## α-AlF3(11-20), reaction Al(C2H5)2* + F* → Al vacancy + AlF(C2H5)2(g) at a top Al atom (originally bonded to 5 F), 1.39 nm² cell
RPBE//r2SCAN+rVV10 results
remark: not checked against measurements; a state may be metastable
energy to desorb the etch product: 0.49 eV

## amorphous ZrF₄, reaction Zr(TMEDA)* + 4 F* → Zr vacancy + ZrF4(TMEDA)(g) (TMEDA = tetramethylethylenediamine) at a top Zr atom (originally bonded to 6 F), 1.39 nm² cell
ωB97M-V//r2SCAN+rVV10 results
remark: not checked against measurements; one site of one small amorphous model
energy to desorb the etch product: 3.60 eV